Q: What does LAK on r2SCAN geometries give for an O atom (bonded to 4 In at 2.16 to 2.23 Å) in amorphous InGaZnO4 of low density (5.24 g/cm³) (defect-free, quenched sample 8) (remark: such values missed their lab check; a learned potential made the glass)?
A: The ¹⁷O quadrupolar coupling constant C_Q is 1.69 MHz.